First-principles data

Compound, Space group, Case, Theory, Strain perpendicular to the (0001) plane [%]
CaBi2O6, P-31m, -0.5% biaxial strain in the (0001) plane, HSE06, 0.555
GeC, P-6m2, -2% biaxial strain parallel to (0001), r2SCAN, 0.343
ordered Mg0.5Zn0.5Se, R-3m, -1% biaxial strain parallel to (0001), PBEsol, 0.650
CdMgSSe, R3m, -0.75% biaxial strain in the (0001) plane, r2SCAN, 0.621
ordered Hf0.5Zr0.5SeTe, P-3m1, +1% biaxial strain parallel to (0001), r²SCAN+D3(BJ), -0.505
B3P2Sb, P3m1, +0.75% biaxial strain parallel to (0001), r2SCAN, -0.165
GaNb2C MAX phase, -, -1.5% biaxial strain parallel to (0001), r2SCAN, 1.452
ZnGaAsS, R3m, +1.5% biaxial strain in the (0001) plane, r2SCAN, -0.728